{"formula": "clean (110) surface of RuAl", "case": "surface Ru atom (bonded to 6 Al and 4 Ru, and to C of the adsorbate; level with the adsorbate-free surface's top heavy atom) beside reacted hexafluorobutadiene (split into 3 × F (on Al and Ru) and C4F3 (on Al and Ru)), θ = 1.00 nm⁻²", "xc": "RPBE ΔSCF on r2SCAN+rVV10 geometries", "remark": "its lab check passed, but had no case like this; other products may be lower", "Ru 3d5/2 relative binding energy (substrate line set to zero) [eV]": 0.50}